DFT results

gas-phase reaction Hf(CH3O)(MeCp)2(CH3) + Si(O)(OSiH3)2 → Hf(OSi(OCH3)(OSiH3)2)(MeCp)2(CH3), second reactant: a molecular model of a silanone, which is an Si=O; surface modeled: silica; PW6B95-D3(BJ)//ωB97X-D3(BJ) (remark: not checked against measurements); molar reaction enthalpy Δ$_{r}$H at T = 298 K -345.7 kJ/mol